First-principles data

Q: What does r2SCAN give for TaPt2Zn (P4/mmm)?
A: The Ta 5d electron count per atom (filled states) is 4.0, the EF-referenced center of mass of the occupied Ta 5d partial DOS is -3.05 eV, the Pt 5d electron count per atom (filled states) is 9.0, the EF-referenced center of mass of the occupied Pt 5d partial DOS is -4.19 eV, the Zn 3d electron count per atom (filled states) is 10 and the EF-referenced center of mass of the occupied Zn 3d partial DOS is -7.73 eV.